With DFT (r2SCAN), we obtain for a Ga atom (bonded to 4 O; to 5 O without the defect; 2.26 Å from the defect) at an O vacancy (charge +2; the missing O was bonded to 1 In and 3 Ga; nearest metals In at 2.0 Å, Ga at 2.3 Å, Ga at 2.3 Å, Ga at 2.6 Å and Ga at 3.4 Å) in a-InGaZnO (In:Ga:Zn = 1:2:1) (remark: not checked against measurements; a learned potential made the glass; includes a lasting rearrangement of the glass; without the cell's charged background, about 0.2 eV higher per unit of positive charge; with the core hole its sign may differ) a Ga 1s binding energy shift without final-state effects, relative to the Ga average in the defect-free film of 0.21 eV and an initial-state ΔBE(Ga 1s) vs. the same atom without the defect of 0.04 eV.
With PBEsol ΔSCF on r²SCAN+rVV10 geometries, we obtain for a surface Al atom (bonded to 3 N, and to N of the adsorbate; 0.1 Å above the adsorbate-free surface's top heavy atom; one of 3 alike) beside reacted Hf(NEtMe)4 (split into C9H24HfN3 (on Al and N) and C3H8N (on Al)) on bare AlN(10-10) (coverage 0.59 per nm²) (remark: its lab check passed, but had no case like this; its calibration, in a metal, may not carry over; other products may be lower) an Al 2p3/2 BE (vs. E_vac of the adsorbate-free surface, one-point calibration to experiment) of 77.87 eV.
With DFT (r2SCAN), we obtain for Mn replacing Si at the coincidence heterointerface of the tetragonal polymorph of MoSi2, (110) face, and the Ta-terminated (0001) face of WC-prototype TaN (area per solute 0.71 nm², supercell with 4:9 surface cells, rotation angle 0.1°, in-plane strains in TaN of 2.8% and 2.5%) (remark: not checked against measurements; an idealized interface, with no sites tried inside the TaN; the host has moments that may be an artifact; the conductor would break within itself first) a bulk-to-free-surface segregation energy of a substitutional solute, bulk MoSi2 to MoSi2 fracture surface (negative ⇒ segregation favoured) of -1.44 eV.
Calculations on a magnesium dopant on an aluminum site in θ-aluminum oxide (charge 0, spin 1/2, on the Al site with 6 O at a mean 1.93 Å, about C1 symmetry, nucleus: Al with 6 O at 1.87 to 1.96 Å, 1.96 Å from the atom with the most spin) with hybrid DFT (HSE06) (remark: HSE06, which gave the structure, may spread the hole too far; the isotropic part lacks core polarization) yield an aluminum-27 A-tensor principal value closest to zero of -13.2 MHz, a principal ²⁷Al hyperfine coupling of second-largest magnitude of -16.3 MHz and a ²⁷Al principal hyperfine constant Aii (largest in magnitude) of -16.4 MHz.
With DFT-PBEsol, we obtain for a lone Ga ad-atom on Cu(100) (remark: the same calculation in r2SCAN+rVV10 missed its lab check on metal adatoms) an energy of adsorption from the free atom (negative for stable adsorption) of -3.463 eV.
With PBEsol on HSE06 geometries, we obtain for N on O's site next to Zn on Sn's site in rutile SnO2 in P42/mnm (charge +2, spin 1/2, about C1 symmetry, nucleus: N with 2 O at 1.35 to 1.36 Å and 1 Zn at 2.17 Å, part of the defect and with the most spin) an a_iso(¹⁴N) of 22.6 MHz, a nitrogen-14 anisotropic hyperfine parameter (A∥ − a)/2 of 33.5 MHz, a CQ(¹⁴N) of 4.89 MHz and a ∫(ρ↑ − ρ↓) dV over the atom's Voronoi cell of 0.544 electrons.
With RPBE ΔSCF on r²SCAN+rVV10 geometries, we obtain for an N atom (in C12H30MoN4; bonded to 2 C and Mo) of reacted Mo(NtBu)2(NMe2)2 (split into C10H24MoN3 (on W) and C2H6N (on W)) on clean (110) surface of tungsten (surface coverage 0.67 nm⁻²) (remark: its lab check passed, but had no case like this; other products may be lower) a N 1s BE (vs. EF, one-point calibration to experiment) of 397.81 eV.
Calculations on a Cl atom (bonded to Ti of the surface; one of 2 alike) of reacted SOCl2 (split into OS (on Ti) and 2 × Cl (on Ti)) on bare TiN(100) (coverage 0.86 per nm²) with PBEsol ΔSCF on r²SCAN+rVV10 geometries (remark: its lab check passed, but had no case like this; other products may be lower) yield a Cl 2p3/2 BE (vs. EF, one-point calibration to experiment) of 197.81 eV.
Calculations on the reaction Si-O + NH3 → Si-NH2 + H-O of one molecule with one Si-O bond in amorphous TiSi2O6 (at one 1.61 Å bond picked as typical, with the attacked Si bonded to 4 O, and the leaving O to 2 Si at an angle of 134° to the bond) with transition-state theory on r²SCAN+rVV10 (remark: not checked against measurements; a learned potential made the glass; other bonds change too; may be several orders of magnitude too high; the search is unsure in glasses with a metal; includes the molecule's move from another atom, where it may react more easily; the attacked bond doesn't fully break; no tunnelling or back reaction) yield a log10 of the rate constant in s⁻¹ from the pre-reaction complex at 25 °C of -32.6.
With r²SCAN+rVV10, we obtain for the band of the rock of CH3 bonded to O (4 modes per cell) at the reacting site after the step O-Hf(OMe)3* + H2O → O-Hf(OH)(OMe)2* + MeOH (earlier: Hf(OMe)4 monomer binds at O-H and loses OMe as MeOH) on α-cristobalite SiO2(101) with 4.9 single silanols per nm² (1.6 nm² cell) (remark: not checked against measurements; the product may have lower forms) an infrared band strength per cell for out-of-plane polarisation of 6.1 km/mol.
With r²SCAN on PBEsol geometries, we obtain for amorphous Ti24W36N40 (melt-quenched) (remark: its elements have begun to separate, so it may depend on the cell's size; a learned potential made the glass) a g(EF) of 0.41 states/(eV atom).
With TASK on r²SCAN geometries, we obtain for α-Ga2O3 (R-3c) containing 1.3×10²¹ cm⁻³ substitutional Si on Ga sites (3.12% site fraction) (periodically repeated neutral dopants, lattice constants fixed at the undoped r2SCAN values, no SOC) (remark: not checked against measurements) a Fermi level relative to the conduction band minimum in the rigid-band model of the undoped host with the same number of electrons of 1.208 eV and a rigid-band density of states at the Fermi level of the undoped host at the same electron concentration of 2e+21 per eV per cm³.
Calculations on the gas-phase dissociative electron attachment e⁻ + NbPhF4 → NbPhF3 + F⁻ with ωB97M-V//ωB97X-D3(BJ) (remark: not checked against measurements) yield a thermochemical threshold Eth(0 K) of 1.99 eV.
With DFT (r2SCAN), we obtain for an In atom (bonded to 5 O; 3.27 Å from the defect) at interstitial H (charge +1; as a hydroxyl; nearest metals In at 2.5 Å, Zn at 2.5 Å, Zn at 2.5 Å, Ga at 2.8 Å and Zn at 3.1 Å) in InGaZnO4 with an amorphous structure (remark: not checked against measurements; a learned potential made the glass; without the cell's charged background, about 0.2 eV higher per unit of positive charge; with the core hole its sign may differ) an In 1s binding energy shift without final-state effects, relative to the In average in the defect-free film of -0.32 eV and an initial-state ΔBE(In 1s) vs. the same atom without the defect of 0.09 eV.
Calculations on Zr interstitial in a-Ta39Al14N47 (inserted into the largest voids, then relaxed, average over sites) with DFT (r2SCAN) (remark: this method missed its lab check; a learned potential made the glass; some hops end in hardly any well; other atoms move most in some hops; single hops understate the barrier to diffusion) yield a migration barrier of the lowest-energy single hop, relative to its starting site of 2.89 eV and a solution energy at the transition state of the lowest-barrier hop (bulk Zr reference) of 2.43 eV.
With rev-vdW-DF2 with HSE06 band edges, we obtain for a manganese dopant on a magnesium site in MgZnO2 in Pmc21 (ordered alloy, chemical potentials referenced to the elemental phases) (remark: not checked against measurements) a formation energy with the Fermi level at midgap of 2.32 eV and a ground-state defect charge for EF − EV = Eg/2 of 1 e.